DFT results

[one-shot HSE06 on r2SCAN+rVV10 orbitals and geometries] unsupported 6-cation-layer ZrO2 (101) slab cleaved from the tetragonal P42/nmc phase, indexed on a 3.6 × 3.6 × 5.2 Å cell, with 2 H2O taken up on each face, doped with 1 Ti for Zr per 45 Å² cell, dopants in the outermost cation layer (remark: not checked against measurements): solution energy relative to rutile TiO2 and monoclinic ZrO2 = -0.171 eV per Ti